Computed values

Crystal  Symmetry  Case  Functional  DOS near E_F (about ±0.2 eV) [states/eV per atom]
tetragonal In2PdSn4Sr2(1 0 1)  I4/mmm, no. 139  film thickness 11.4 Å  r²SCAN+D3(BJ)-ATM  0.473